compound  system  method  remark  result
isolated Sc⁰–I⁰ atom pair  lowest-energy state found, zero impact parameter, as a function of c.m. collision energy  scalar-relativistic Hartree-Fock  not checked against measurements  distance of closest approach r_0 at E = 1000 eV 0.612 Å; distance of closest approach r_0 at E = 3000 eV 0.423 Å
isolated Mo⁰–Ir⁰ atom pair  lowest-energy state found, zero impact parameter, as a function of c.m. collision energy  scalar-relativistic r²SCAN  not checked against measurements; lacks spin-orbit coupling, which matters here  distance of closest approach r_0 at E = 1 eV 1.708 Å; distance of closest approach r_0 at E = 3 eV 1.659 Å; distance of closest approach r_0 at E = 10 eV 1.546 Å; distance of closest approach r_0 at E = 30 eV 1.386 Å; distance of closest approach r_0 at E = 100 eV 1.168 Å
isolated Mg⁰–Cl⁰ atom pair  lowest-energy state found, zero impact parameter, as a function of c.m. collision energy  scalar-relativistic Hartree-Fock  not checked against measurements  distance of closest approach r_0 at E = 1 eV 1.669 Å; distance of closest approach r_0 at E = 3 eV 1.589 Å; distance of closest approach r_0 at E = 10 eV 1.421 Å; distance of closest approach r_0 at E = 30 eV 1.184 Å; distance of closest approach r_0 at E = 100 eV 0.851 Å; distance of closest approach r_0 at E = 300 eV 0.611 Å
isolated Se⁰–Kr⁰ atom pair  lowest-energy state found, zero impact parameter, as a function of c.m. collision energy  scalar-relativistic MP2  not checked against measurements  distance of closest approach r_0 at E = 1000 eV 0.616 Å
isolated Cl⁰–Xe⁰ atom pair  lowest-energy state found, zero impact parameter, as a function of c.m. collision energy  scalar-relativistic CCSD(T)  not checked against measurements  distance of closest approach r_0 at E = 1000 eV 0.595 Å
isolated Fe⁰–Ta⁰ atom pair  lowest-energy state found, zero impact parameter, as a function of c.m. collision energy  scalar-relativistic LDA  not checked against measurements; lacks spin-orbit coupling, which matters here  distance of closest approach r_0 at E = 1 eV 1.469 Å; distance of closest approach r_0 at E = 3 eV 1.435 Å; distance of closest approach r_0 at E = 10 eV 1.350 Å; distance of closest approach r_0 at E = 30 eV 1.219 Å; distance of closest approach r_0 at E = 100 eV 1.025 Å
isolated He⁰–Zn⁰ atom pair  lowest-energy state found, zero impact parameter, as a function of c.m. collision energy  scalar-relativistic r²SCAN  not checked against measurements  distance of closest approach r_0 at E = 1000 eV 0.2253 Å; distance of closest approach r_0 at E = 3000 eV 0.126 Å
isolated O⁰–Xe⁰ atom pair  lowest-energy state found, zero impact parameter, as a function of c.m. collision energy  scalar-relativistic ωB97M-V  not checked against measurements  distance of closest approach r_0 at E = 1 eV 1.695 Å; distance of closest approach r_0 at E = 3 eV 1.550 Å; distance of closest approach r_0 at E = 10 eV 1.362 Å; distance of closest approach r_0 at E = 30 eV 1.170 Å; distance of closest approach r_0 at E = 100 eV 0.937 Å; distance of closest approach r_0 at E = 300 eV 0.702 Å
isolated S⁰–In⁰ atom pair  lowest-energy state found, zero impact parameter, as a function of c.m. collision energy  scalar-relativistic ωB97M-V  not checked against measurements  distance of closest approach r_0 at E = 1 eV 1.760 Å; distance of closest approach r_0 at E = 3 eV 1.689 Å; distance of closest approach r_0 at E = 10 eV 1.536 Å; distance of closest approach r_0 at E = 30 eV 1.320 Å; distance of closest approach r_0 at E = 100 eV 1.038 Å; distance of closest approach r_0 at E = 300 eV 0.803 Å
an isolated pair of neutral Te and W atoms  lowest electronic state found, head-on collision, by centre-of-mass energy  scalar-relativistic LDA  not checked against measurements; lacks spin-orbit coupling, which matters here  distance of closest approach r_0 at E = 1 eV 1.899 Å; distance of closest approach r_0 at E = 3 eV 1.845 Å; distance of closest approach r_0 at E = 10 eV 1.715 Å; distance of closest approach r_0 at E = 30 eV 1.527 Å; distance of closest approach r_0 at E = 100 eV 1.250 Å
isolated Ca⁰–Fe⁰ atom pair  lowest-energy state found, zero impact parameter, as a function of c.m. collision energy  scalar-relativistic MP2  not checked against measurements; far from CCSD(T), as second order isn't enough  distance of closest approach r_0 at E = 3 eV 1.553 Å; distance of closest approach r_0 at E = 10 eV 1.280 Å; distance of closest approach r_0 at E = 30 eV 1.115 Å
an isolated pair of neutral O and Si atoms  lowest electronic state found, head-on collision, by centre-of-mass energy  scalar-relativistic r²SCAN  not checked against measurements  distance of closest approach r_0 at E = 1 eV 1.136 Å; distance of closest approach r_0 at E = 3 eV 1.110 Å; distance of closest approach r_0 at E = 10 eV 1.041 Å; distance of closest approach r_0 at E = 30 eV 0.925 Å; distance of closest approach r_0 at E = 100 eV 0.727 Å; distance of closest approach r_0 at E = 300 eV 0.4988 Å
isolated Ge⁰–Se⁰ atom pair  lowest-energy state found, zero impact parameter, as a function of c.m. collision energy  scalar-relativistic ωB97M-V  not checked against measurements  distance of closest approach r_0 at E = 1000 eV 0.595 Å; distance of closest approach r_0 at E = 3000 eV 0.4143 Å
an isolated pair of neutral Ar and Ca atoms  lowest electronic state found, head-on collision, by centre-of-mass energy  scalar-relativistic PBE0  not checked against measurements  distance of closest approach r_0 at E = 1 eV 2.366 Å; distance of closest approach r_0 at E = 3 eV 2.012 Å; distance of closest approach r_0 at E = 10 eV 1.665 Å; distance of closest approach r_0 at E = 30 eV 1.340 Å; distance of closest approach r_0 at E = 100 eV 0.981 Å; distance of closest approach r_0 at E = 300 eV 0.724 Å
isolated B⁰–W⁰ atom pair  lowest-energy state found, zero impact parameter, as a function of c.m. collision energy  scalar-relativistic ωB97M-V  not checked against measurements; lacks spin-orbit coupling, which matters here  distance of closest approach r_0 at E = 1 eV 1.449 Å; distance of closest approach r_0 at E = 3 eV 1.379 Å; distance of closest approach r_0 at E = 10 eV 1.239 Å; distance of closest approach r_0 at E = 30 eV 1.049 Å; distance of closest approach r_0 at E = 100 eV 0.819 Å; distance of closest approach r_0 at E = 300 eV 0.613 Å
isolated Pt⁰–Pb⁰ atom pair  lowest-energy state found, zero impact parameter, as a function of c.m. collision energy  scalar-relativistic Hartree-Fock  not checked against measurements  distance of closest approach r_0 at E = 300 eV 1.061 Å; distance of closest approach r_0 at E = 1000 eV 0.803 Å; distance of closest approach r_0 at E = 3000 eV 0.602 Å